Computed values

According to transition-state theory on r²SCAN+rVV10, (cyclopentadienyl)tris(dimethylamido)hafnium adsorbed on a full inhibitor layer of butylphosphonic acid (bound by BuPO3H2 → PC4H10O3* + ½ H2; 5.4 per nm²), less one molecule per cell, on bare W(110) (1.48 nm² cell) (remark: not checked against measurements; the reference layer relaxed to a lower form; with estimated vibrations) has a log10 of the rate constant of molecular desorption in s⁻¹ (150 °C) of 12.9.
According to transition-state theory on rev-vdW-DF2//r²SCAN+rVV10, HfI4 adsorbed on a full inhibitor layer of aniline (bound by aniline + OH* → C6H6N* + H2O; 4.2 per nm²), less one molecule per cell, on amorphous HfO₂ with 6.7×10¹⁴ OH/cm² (1.19 nm² periodic slab model) (remark: not checked against measurements; one patch of a glass that a learned potential made; with estimated vibrations) has a log10 of the rate constant of molecular desorption in s⁻¹ (150 °C) of 12.6.
At the transition-state theory on rev-vdW-DF2//r²SCAN+rVV10 level, tetrakis(dimethylamido)hafnium adsorbed on a full inhibitor layer of (dimethylamino)trimethylsilane (bound by SiMe3(NMe2) → SiC5H14N* + ½ H2; 2.0 per nm²) on clean cobalt (0001) surface (1.47 nm² periodic slab model) (remark: not checked against measurements; with estimated vibrations) shows a log10 of the rate constant of molecular desorption in s⁻¹ (150 °C) of 11.8.
At the transition-state theory on optB88-vdW//r²SCAN+rVV10 level, tetrakis(dimethylamido)hafnium adsorbed on a full inhibitor layer of 2,2,6,6-tetramethyl-3,5-heptanedione (enol) (bound by Hthd + NH2* → C11H19O2* + NH3; 1.7 per nm²) on a-Si₃N₄ with an areal density of 4.3 per nm² for NH₂ and 4.3 per nm² for NH (1.16 nm² periodic slab model) (remark: not checked against measurements; one patch of a glass that a learned potential made; the slab has a lower form; with estimated vibrations) shows a log10 of the rate constant of molecular desorption in s⁻¹ (150 °C) of 9.4, a log10 of the rate constant of molecular desorption in s⁻¹ (250 °C) of 11.2 and a log10 of the rate constant of molecular desorption in s⁻¹ (350 °C) of 12.5.
At the transition-state theory on optB88-vdW//r²SCAN+rVV10 level, tetrakis(dimethylamido)hafnium adsorbed on a full inhibitor layer of butylphosphonic acid (bound by BuPO3H2 + OH* → PC4H10O3* + H2O; 3.4 per nm²), less one molecule per cell, on amorphous TiO2 with 4.1 OH per nm² (1.46 nm² cell) (remark: not checked against measurements; a better pose may have been missed; one patch of a glass that a learned potential made; the adsorbed precursor has a lower state, perhaps behind a barrier; the reference layer relaxed to a lower form; with estimated vibrations) shows a log10 of the rate constant of molecular desorption in s⁻¹ (150 °C) of 11.7.
According to transition-state theory on optB88-vdW//r²SCAN+rVV10, isopropoxodimethylaluminium adsorbed on a full inhibitor layer of aniline (bound by aniline + OH* → C6H6N* + H2O; 4.5 per nm²) on amorphous Al₂O₃ with 7.2×10¹⁴ OH/cm² (1.11 nm² periodic slab model) (remark: not checked against measurements; one patch of a glass that a learned potential made; the slab has a lower form; with estimated vibrations) has a log10 of the rate constant of molecular desorption in s⁻¹ (150 °C) of 10.6, a log10 of the rate constant of molecular desorption in s⁻¹ (250 °C) of 12.0 and a log10 of the rate constant of molecular desorption in s⁻¹ (350 °C) of 12.9.
According to transition-state theory on HSE06-D3(BJ)//r²SCAN+rVV10, MoO2Cl2 adsorbed on a full inhibitor layer of hexamethyldisilazane (bound by SiMe3(NHSiMe3) + H* → SiC3H9* + SiC3H11N; 2.8 per nm²) on amorphous SiO₂ with 4.1×10¹⁴ OH/cm² (1.45 nm² periodic slab model) (remark: not checked against measurements; one patch of a glass that a learned potential made; the slab has a lower form; with estimated vibrations) has a log10 of the rate constant of molecular desorption in s⁻¹ (250 °C) of 12.5.
At the transition-state theory on rev-vdW-DF2//r²SCAN+rVV10 level, tetraisopropoxohafnium adsorbed on a full inhibitor layer of aniline (bound by aniline → C6H6N* + ½ H2; 5.4 per nm²), less one molecule per cell, on clean copper (111) surface (1.48 nm² periodic slab model) (remark: not checked against measurements; with estimated vibrations) shows a log10 of the rate constant of molecular desorption in s⁻¹ (150 °C) of 11.7.
At the transition-state theory on rev-vdW-DF2//r²SCAN+rVV10 level, bis(ethylcyclopentadienyl)ruthenium adsorbed on a full inhibitor layer of ethanol (bound by EtOH → C2H5O* + ½ H2; 5.7 per nm²), less one molecule per cell, on clean ruthenium (0001) surface (1.57 nm² periodic slab model) (remark: not checked against measurements; with estimated vibrations) shows a log10 of the rate constant of molecular desorption in s⁻¹ (150 °C) of 12.4.
According to transition-state theory on rev-vdW-DF2//r²SCAN+rVV10, HfCl4 adsorbed on a full inhibitor layer of bis(dimethylamino)dimethylsilane (bound by SiMe2(NMe2)2 → SiC6H17N2* + ½ H2; 2.0 per nm²) on clean molybdenum (110) surface (1.54 nm² periodic slab model) (remark: not checked against measurements; it binds more strongly between the inhibitors; rates may be too high at low temperature; with estimated vibrations) has a log10 of the rate constant of molecular desorption in s⁻¹ (150 °C) of 12.5.
At the transition-state theory on optB88-vdW//r²SCAN+rVV10 level, Si2H6 adsorbed on Cl-terminated Si₀.₅Ge₀.₅(100)-(2×1) (one Cl per dimer atom) (1.22 nm² periodic slab model) (remark: not checked against measurements; a lower, reacted state exists; one random arrangement of the alloy) shows a log10 of the rate constant of molecular desorption in s⁻¹ (150 °C) of 12.1, a log10 of the rate constant of molecular desorption in s⁻¹ (250 °C) of 12.6, a log10 of the rate constant of molecular desorption in s⁻¹ (350 °C) of 13.0 and a log10 of the rate constant of molecular desorption in s⁻¹ (450 °C) of 13.2.
According to transition-state theory on ωB97M-V//r²SCAN+rVV10, B2H6 adsorbed on H-terminated Si(110) (one H per top-layer Si atom) (1.25 nm² periodic slab model) (remark: not checked against measurements) has a log10 of the rate constant of molecular desorption in s⁻¹ (150 °C) of 12.8.
According to transition-state theory on r²SCAN+rVV10, tetrakis(dimethylamido)zirconium adsorbed on a full inhibitor layer of butanethiol (bound by BuSH → C4H9S* + ½ H2; 5.6 per nm²), less one molecule per cell, on clean TiN (100) facet (1.78 nm² periodic slab model) (remark: not checked against measurements; its electronic state is in doubt; the reference layer relaxed to a lower form; with estimated vibrations) has a log10 of the rate constant of molecular desorption in s⁻¹ (150 °C) of 12.7.
At the transition-state theory on rev-vdW-DF2//r²SCAN+rVV10 level, tricarbonyl(trimethylenemethane)ruthenium adsorbed on a full inhibitor layer of acetylacetone (enol) (bound by Hacac → C5H7O2* + H*; 2.6 per nm²) on bare C54-TiSi2(001) (1.57 nm² cell) (remark: not checked against measurements; the slab has a lower form; with estimated vibrations) shows a log10 of the rate constant of molecular desorption in s⁻¹ (150 °C) of 12.6.
At the transition-state theory on HSE06-D3(BJ)//r²SCAN+rVV10 level, tetrakis(tert-butoxo)hafnium adsorbed on model native oxide of Mo: a-MoO₃, 4.1 OH nm⁻² (1.46 nm² periodic slab model) (remark: not checked against measurements; one patch of a glass that a learned potential made) shows a log10 of the rate constant of molecular desorption in s⁻¹ (150 °C) of 11.5.
According to transition-state theory on rev-vdW-DF2//r²SCAN+rVV10, tricarbonyl(trimethylenemethane)ruthenium adsorbed on a full inhibitor layer of trimethoxy(propyl)silane (bound by Si(nPr)(OMe)3 + H* → SiC5H13O2* + CH4O; 1.6 per nm²), less one molecule per cell, on amorphous Ta₂O₅ with 4.7×10¹⁴ OH/cm² (1.27 nm² periodic slab model) (remark: not checked against measurements; one patch of a glass that a learned potential made; the slab has a lower form; with estimated vibrations) has a log10 of the rate constant of molecular desorption in s⁻¹ (150 °C) of 12.0.